At the r2SCAN+rVV10 with HSE06 band edges level, the Fm-3m Li2Se(111)/P4_2/nmc HfO2(101) heterojunction shows a valence band lineup (Li2Se measured from HfO2) of 2.51 eV and a conduction band lineup (Li2Se measured from HfO2) of -0.113 eV.